GaBr3 [P21/c] was studied in r²SCAN, where its calculated smallest direct band-gap energy Eg,dir equals 3.87 eV.